Computed values

| crystal | symmetry | theory | remark | formation energy [eV per atom] |
|---|---|---|---|---|
| MgZnSSe | Cc | PET-OMAD-S (machine-learned potential) | - | -1.02 |
| YAu2Si2 | I4/mmm | LDA | - | -0.66 |
| InSbGeS4 | R3m | LDA | doubtful: it includes the strain energy of another functional's geometry | -0.45 |
| SrIrO6I | P312 | BLYP | - | -1.12 |
| B19 VPt | - | PBEsol | - | -0.58 |
| In3BiSb4O12 | P1 | PBEsol | - | -1.34 |
| Hf4AlP | I422 | SevenNet-0 (machine-learned potential) | - | -0.66 |
| KMgCuSe2 | P2/c | r2SCAN | - | -1.07 |
| NaGaSiO4 | I-4 | RPA@r2SCAN | - | -2.53 |
| Ti4CN3 | R-3m | HSE06 | doubtful: it includes the strain energy of another functional's geometry | -1.66 |
| Li7AgO4 | P-43m | r2SCAN | - | -1.63 |
| Ni2AgIn | P4/mmm | RPA@r2SCAN | - | 0.01 |